Simulation summary

r²SCAN+U run on K2MnVBr6 (space group P21/c) finished: site magnetic moment (max.) = 4.57 μ_B, saturation magnetisation μ_0M_s = 0.32 T, energy advantage of parallel spin alignment over the best alternative arrangement = 2 meV per magnetic atom
r²SCAN+D4 run on LuMoO4(IO3) (space group P3) finished: crystal density = 5.55 g/cm³
r2SCAN run on SrCa5Pb3 (space group Imm2) finished: magnetic moment = 0.00 μB per atom
r2SCAN run on LaPt2Si (space group Cmcm) finished: min. plasma freq. over all directions = 4.18 eV, largest plasma energy ħω_p along any direction = 4.57 eV, √⟨v_F²⟩ = 5.01 10⁵ m/s, ρ × λ = 13.8 10⁻¹⁶ Ω m², (ρλ)_min (best transport axis) = 12.6 10⁻¹⁶ Ω m², highest ρλ among the transport axes = 14.9 10⁻¹⁶ Ω m²